r2SCAN gives LuB3 [Pbam, No. 55] (partner: Mg(0001)) a work of adhesion to Mg(0001) by r2SCAN of 2.28 J/m² and a wetting ratio with Mg(0001) by r2SCAN of 1.86. r2SCAN+rVV10 with HSE06 band edges gives P-4m2 Si3Ge(110) [diamond structure (100)] on Pnma SrSnO3(010) a valence offset (film less substrate) of 2.84 eV and a conduction offset (film less substrate) of 0.0945 eV.